| Formula | Symmetry | Theory | Shear modulus [GPa] | Young's modulus [GPa] |
|---|---|---|---|---|
| ordered YTe₀.₅Se₀.₅ | R3m | DFT-r2SCAN | 36 | 93 |